DFT results

- Ca$_{4}$O$_{11}$Ti$_{4}$ (Pm): r²SCAN (remark: with most of the surface rearranged) mean surface energy of the equilibrium shape 1.15 J/m², share of the equilibrium shape on its main form of face 22 %, flatness of the equilibrium shape 1.089, elongation of the equilibrium shape 1.05, sphericity of the equilibrium shape 0.95, formation energy of a 5 nm particle -3.194 eV per atom
- CrIn$_{8}$O$_{28}$Si$_{7}$ (Cm): B3LYP energy of formation -2.35 eV/atom
- Ag$_{2}$BeO$_{4}$Si (I$\bar{4}$): r²SCAN net moment 0.00 μB/atom
- GeS2 (P21/c): HSE06+D3 energy of formation -0.39 eV/atom; vs lab value: GeS2 (phase not stated): formation enthalpy -125.4 kJ/mol, or -0.4332 eV/atom (298 K)
- ordered Mg$_{0.2}$Zn$_{0.8}$O (P3m1): HSE06+D3 volume 11.6 Å³/atom
- ordered Hg$_{0.2}$Cd$_{0.8}$Te (120) surface (I$\bar{4}$): r²SCAN+rVV10 ionization energy 5.41 eV
- Bi$_{4}$O$_{11}$Ta$_{2}$ (001) surface (P$\bar{1}$): r²SCAN (remark: about 1.2 eV less on a face of like energy) semilocal electron affinity 3.61 eV, semilocal ionisation energy 6.98 eV
- Ba$_{2}$Ir$_{3}$O$_{8}$ (R$\bar{3}$m): r²SCAN bulk modulus 123 GPa
- Ag$_{5}$Al$_{5}$La$_{2}$ (Pmmm): GGA-PBEsol volume 19.5 Å³/atom
- Cd$_{5}$Gd (Cmmm): r²SCAN net moment 0.00 μB/atom
- AlFeU (140) surface (Amm2): r²SCAN work function 3.72 eV
- Cu$_{3}$Pd$_{4}$ (110) surface (C2/m): r²SCAN work function 4.78 eV
- ferroelectric orthorhombic hafnium oxide, lithium at an interstitial site: r²SCAN, against HSE06's band edges defect's donor level, below the conduction-band bottom 0.89 eV, defect's acceptor level, above the valence-band top 5.39 eV, defect's deepest level, from the nearer band edge 0.89 eV
- nitronium tetranitratoaurate (11$\bar{2}$) surface (P2$_{1}$/c): r²SCAN+rVV10 surface energy 0.27 J/m2
- GaLuO$_{3}$ (P6$_{3}$cm): HSE complexity factor of the electrons in HSE06 1, electron mass in HSE06, in the lightest direction 0.36 mₑ, electron mass in HSE06, in the heaviest direction 0.40 mₑ, least vertical distance from the electrons' band to the next, near its edge, in HSE06 1.11 eV, assured complexity factor of the electrons in HSE06 1, assured density-of-states mass of the electrons in HSE06 0.37 mₑ
- scheelite cerium niobate: r²SCAN elongation of the equilibrium shape 1, flatness of the equilibrium shape 1.27, share of the equilibrium shape on its main form of face 34.6 %, mean surface energy of the equilibrium shape 0.98 J/m², formation energy of a 5 nm particle -3.278 eV per atom, sphericity of the equilibrium shape 0.95
- BeK$_{2}$Se$_{2}$ (Ibam): r²SCAN+rVV10 net moment 0.00 μB/atom
- CaMnO$_{4}$Sn (Pnma): r²SCAN+U shear modulus 43 GPa, Young's modulus 113 GPa
- SrPb2O3 (Pnma): r²SCAN density 7.24 g/cm³, energy above competing phases 52 meV/atom, cohesive energy 4.41 eV/atom
- CaCu$_{2}$Se$_{4}$Sn (I$\bar{4}$): r²SCAN energy of the cheapest swap of two unlike atoms -0.01 eV
- Ag$_{5}$Pd$_{6}$Sb (100) surface (Pmmm): r²SCAN surface energy 1.26 J/m2
- N$_{2}$WY (C2/m): r²SCAN bulk modulus 260 GPa
- CO$_{2}$Ti$_{3}$ (102) surface (Fddd): r²SCAN surface energy 1.64 J/m2
- BiSb2Te3 (P-3m1): DFT-LDA volume 31.2 Å³/atom
- Mn2FeGeN (P4/mmm): r²SCAN net moment 0.54 μB/atom
- BiSeTe (P2$_{1}$/c): r²SCAN energy of formation -0.22 eV/atom
- BaAs2S4 (P21/c): HSEsol net moment 0.00 μB/atom
- Ge$_{3}$La$_{5}$N (100) surface (Pnma): r²SCAN+rVV10 work function 2.75 eV
- Cu$_{2}$FeGeSe$_{4}$ (I$\bar{4}$2m): r²SCAN volume 21.6 Å³/atom
- La$_{2}$Sn$_{5}$ (Cmmm): r²SCAN+rVV10 energy of formation -0.69 eV/atom
- As$_{2}$BaO$_{7}$Zn (P2$_{1}$/c): HSE computed band gap 5.13 eV
- BiO$_{5}$VZn (P2$_{1}$/c): r²SCAN+U energy of formation -1.95 eV/atom